Computed values

| Crystal | Symmetry | System | Method | Remark | Highest optical phonon frequency at Γ [1/cm] |
|---|---|---|---|---|---|
| Ta2In | I4/mmm | on the lattice of V2In | r2SCAN meta-GGA | without LO-TO splitting | 232 |